Computed values

[r2SCAN+U] R-phase BiFeO3: net magnetic moment μ = 0.00 μB per atom; vs experimental value: BiFeO3 (perovskite): saturation moment per atom 0.01 μB (in a saturating field, 5 K, weak ferromagnetism of canted antiferromagnet, epitaxial film, SQUID magnetometry)
[r²SCAN] Mg3TeO6 (Pna21): net magnetic moment μ = 0.00 μB per atom
[r²SCAN] monoclinic InIrO4 (P21/c, No. 14): net magnetic moment μ = 0.00 μB per atom
[r²SCAN] Li3Ti3W5Os5Ir3Si8 (Amm2): net magnetic moment μ = 0.00 μB per atom
[r²SCAN] tetragonal BaInPdPtTl (P4/nmm, No. 129): net magnetic moment μ = 0.00 μB per atom
[r²SCAN] triclinic CaMgMo6Se8 (P-1, No. 2): net magnetic moment μ = 0.00 μB per atom
[r²SCAN] tetragonal CoLa2 (I4/mcm, No. 140): net magnetic moment μ = 0.00 μB per atom
[r2SCAN+rVV10] tetragonal AcBiO2Te (I4mm, No. 107): net magnetic moment μ = 0.00 μB per atom
[r²SCAN] orthorhombic Ge3Mn2O18Sr6Ti (Pmmm, No. 47): net magnetic moment μ = 0.00 μB per atom
[r2SCAN+rVV10] tetragonal Cu4In5LiMg10Te20 (I-4, No. 82): net magnetic moment μ = 0.00 μB per atom
[r²SCAN] hexagonal BRu (P63/mmc, No. 194): net magnetic moment μ = 0.00 μB per atom
[r2SCAN+rVV10] trigonal Ba3In2Te4 (P-3m1, No. 164): net magnetic moment μ = 0.00 μB per atom